Simulation summary

| formula | space group | system | theory | result | expt. |
|---|---|---|---|---|---|
| MoSeTe | P63mc | +1% biaxial strain in the (0001) plane | PBE+D3(BJ) | calculated smallest valence-to-conduction band gap at the same k-point 1.210 eV | - |
| Ga4PAs3 | R3m, no. 160 | - | DFT-PBEsol | electron effective mass 0.05 m_e | GaP0.25As0.75 (alloy, F-43m): electron mass = 0.15 m_e (5.7e+18 carriers per cm³, 300 K, n-type, reflectivity and Faraday rotation) |
| AlBN2 | R3m, no. 160 | - | DFT-PBE | unit cell dimension a 2.866 angstrom; cell length c 14.06 angstrom; crystal density 3.276 g/cm³; mean nearest-neighbor separation 1.650 angstrom | - |
| FeRbBr4 | P4/mmm, no. 123 | - | WC | max. atomic spin moment ms 3.457 μ_B | - |
| NbTiCSi | R3m, no. 160 | at 5 gigapascals | DFT-PBE | relative volume change -2.728 % | - |
| TaSiC2 | P63mc | +5.4% shear strain between [1-100] and [11-20] | DFT-PBEsol | mean nearest-neighbor separation 1.942 angstrom; minimum first-shell distance around C 1.901 angstrom; distance from C to its farthest first-shell neighbor 2.153 angstrom | - |
| Au2InSb3 | P3m1, no. 156 | at 1.5 gigapascals | DFT-r2SCAN | calculated band gap 0.0 eV | - |
| Ge2SiN4 | Cc | -3% uniaxial strain along [010], other dimensions held | DFT-PBEsol | lowest zone-centre optic mode frequency (negative when imaginary) 158.8 cm-1; average electronic part of the relative permittivity 5.312; orientationally averaged refractive index in the long-wavelength limit 2.305 | - |
| NbTaLiNaO6 | R3, no. 146 | +0.75% (0001) biaxial strain | PET-OMat-S (machine-learned potential) | mean atomic volume 12 Å3/atom | - |
| VSi | Cmmm, no. 65 | - | DFT-PBEsol | crystal density 5.202 g/cm³; mean nearest-neighbor separation 2.463 angstrom; unit cell dimension a 3.235 angstrom; lattice constant b 4.199 angstrom; cell length c 3.715 angstrom; average distance from the V site to its 12 nearest neighbors 2.639 angstrom | - |
| rocksalt tin monophosphide | - | - | DFT-PBEsol | E_f -0.1 eV per atom | - |
| AgCu2Ni | F-43m | on the lattice of AgCu2Al | DFT-PBE | mean nearest-neighbor separation 2.638 angstrom; average distance from the Ni site to its 8 nearest neighbors 2.638 angstrom | - |